Compound, Case, Theory, Remark, Result
gaseous BHEt, name: ethylhydridoboron, binary-encounter-Bethe (BEB) theory on G0W0 levels//ωB97X-D3(BJ), not checked against measurements, total electron-impact ionization cross section at 10 eV 0.265 Å²; total electron-impact ionization cross section at 12 eV 0.518 Å²; total electron-impact ionization cross section at 15 eV 1.33 Å²; total electron-impact ionization cross section at 20 eV 3.35 Å²; total electron-impact ionization cross section at 30 eV 6.21 Å²; total electron-impact ionization cross section at 50 eV 8.35 Å²
gaseous Se(vinyl)2, name: divinylselenium, binary-encounter-Bethe (BEB) theory on G0W0 levels//ωB97X-D3(BJ), not checked against measurements, total electron-impact ionization cross section at 10 eV 0.481 Å²; total electron-impact ionization cross section at 12 eV 1.29 Å²; total electron-impact ionization cross section at 15 eV 3.20 Å²; total electron-impact ionization cross section at 20 eV 6.50 Å²; total electron-impact ionization cross section at 30 eV 11.1 Å²; total electron-impact ionization cross section at 50 eV 14.5 Å²
gaseous GeCl2(OtBu), name: (tert-butoxo)dichlorogermanium, binary-encounter-Bethe (BEB) theory on G0W0 levels//ωB97X-D3(BJ), not checked against measurements, total electron-impact ionization cross section at 10 eV 0.0714 Å²; total electron-impact ionization cross section at 12 eV 0.436 Å²; total electron-impact ionization cross section at 15 eV 2.81 Å²; total electron-impact ionization cross section at 20 eV 8.14 Å²; total electron-impact ionization cross section at 30 eV 15.7 Å²; total electron-impact ionization cross section at 50 eV 21.8 Å²
gaseous SnF(NH2)2, name: diamidofluorotin, binary-encounter-Bethe (BEB) theory on G0W0 levels//ωB97X-D3(BJ), not checked against measurements, total electron-impact ionization cross section at 10 eV 0.139 Å²; total electron-impact ionization cross section at 12 eV 0.615 Å²; total electron-impact ionization cross section at 15 eV 1.69 Å²; total electron-impact ionization cross section at 20 eV 3.92 Å²; total electron-impact ionization cross section at 30 eV 7.12 Å²; total electron-impact ionization cross section at 50 eV 9.87 Å²
gaseous TiF2Cl, name: chlorodifluorotitanium, binary-encounter-Bethe (BEB) theory on G0W0 levels//ωB97X-D3(BJ), not checked against measurements, total electron-impact ionization cross section at 10 eV 0.00764 Å²; total electron-impact ionization cross section at 12 eV 0.0764 Å²; total electron-impact ionization cross section at 15 eV 0.742 Å²; total electron-impact ionization cross section at 20 eV 2.61 Å²; total electron-impact ionization cross section at 30 eV 5.38 Å²; total electron-impact ionization cross section at 50 eV 7.87 Å²
gaseous VBr3, name: vanadium tribromide, binary-encounter-Bethe (BEB) theory on Hartree-Fock orbitals with an ωB97M-V threshold, not checked against measurements; its ionization threshold is unsure, total electron-impact ionization cross section at 10 eV 0.0284 Å²; total electron-impact ionization cross section at 12 eV 0.266 Å²
gaseous ZrHCl2, name: dichlorohydridozirconium, binary-encounter-Bethe (BEB) theory on G0W0 levels//ωB97X-D3(BJ), not checked against measurements, total electron-impact ionization cross section at 10 eV 0.221 Å²; total electron-impact ionization cross section at 12 eV 0.565 Å²; total electron-impact ionization cross section at 15 eV 2.47 Å²; total electron-impact ionization cross section at 20 eV 5.60 Å²; total electron-impact ionization cross section at 30 eV 9.27 Å²; total electron-impact ionization cross section at 50 eV 11.8 Å²
gaseous ZnH(OMe), name: hydrido(methoxo)zinc, binary-encounter-Bethe (BEB) theory on G0W0 levels//ωB97X-D3(BJ), not checked against measurements, total electron-impact ionization cross section at 10 eV 0.000957 Å²; total electron-impact ionization cross section at 12 eV 0.316 Å²; total electron-impact ionization cross section at 15 eV 1.08 Å²; total electron-impact ionization cross section at 20 eV 2.71 Å²; total electron-impact ionization cross section at 30 eV 5.18 Å²; total electron-impact ionization cross section at 50 eV 7.44 Å²
gaseous B(iPr)3, name: triisopropylborane, binary-encounter-Bethe (BEB) theory on Hartree-Fock orbitals with an ωB97M-V threshold, not checked against measurements, total electron-impact ionization cross section at 10 eV 0.147 Å²; total electron-impact ionization cross section at 12 eV 0.735 Å²; total electron-impact ionization cross section at 15 eV 2.72 Å²; total electron-impact ionization cross section at 20 eV 8.59 Å²; total electron-impact ionization cross section at 30 eV 17.4 Å²; total electron-impact ionization cross section at 50 eV 24.8 Å²
gaseous Ir(CO)(PF3), name: carbonyl(trifluorophosphine)iridium, binary-encounter-Bethe (BEB) theory on G0W0 levels//ωB97X-D3(BJ), not checked against measurements, total electron-impact ionization cross section at 10 eV 0.512 Å²; total electron-impact ionization cross section at 12 eV 1.64 Å²; total electron-impact ionization cross section at 15 eV 3.22 Å²; total electron-impact ionization cross section at 20 eV 5.90 Å²; total electron-impact ionization cross section at 30 eV 10.5 Å²; total electron-impact ionization cross section at 50 eV 14.6 Å²
gaseous LaOCl, name: chlorooxolanthanum, binary-encounter-Bethe (BEB) theory on G0W0 levels//ωB97X-D3(BJ), not checked against measurements, total electron-impact ionization cross section at 10 eV 0.184 Å²; total electron-impact ionization cross section at 12 eV 1.39 Å²; total electron-impact ionization cross section at 15 eV 3.47 Å²; total electron-impact ionization cross section at 20 eV 6.06 Å²; total electron-impact ionization cross section at 30 eV 9.21 Å²; total electron-impact ionization cross section at 50 eV 11.8 Å²
gaseous MoOI2, name: diiodooxomolybdenum, binary-encounter-Bethe (BEB) theory on G0W0 levels//ωB97X-D3(BJ), not checked against measurements, total electron-impact ionization cross section at 10 eV 0.122 Å²; total electron-impact ionization cross section at 12 eV 1.63 Å²; total electron-impact ionization cross section at 15 eV 4.66 Å²; total electron-impact ionization cross section at 20 eV 8.87 Å²; total electron-impact ionization cross section at 30 eV 13.8 Å²; total electron-impact ionization cross section at 50 eV 16.8 Å²